DFT results

* CaPdSn (Pnma): r2SCAN meta-GGA mass per unit volume 6.48 g/cm3, E_compound − E_competing phases -42 meV atom⁻¹, energy of cohesion 3.99 eV/atom, electronic density of states at the Fermi level N(EF) 0.37 per eV per atom
* K₂SbAs₃Te₂ (P-1): r2SCAN meta-GGA mass per unit volume 4.15 g/cm3, E_compound − E_competing phases 28 meV atom⁻¹, energy of cohesion 2.70 eV/atom